DFT results

Formula	Space group	Theory	Average electron effective mass [m0]
stannite-type Ag<sub>2</sub>ZnSnS<sub>4</sub>	-	r²SCAN+rVV10, without spin-orbit coupling, over all directions	0.16
BaCu<sub>2</sub>SnS<sub>4</sub>	P3<sub>1</sub>21, #152	HSE06 with spin-orbit coupling where it matters, over all directions	0.23
TlZnGaO4	R3m	HSE06 with spin-orbit coupling where it matters, over all directions	0.23
In2Te2Se	Cc	r2SCAN	0.19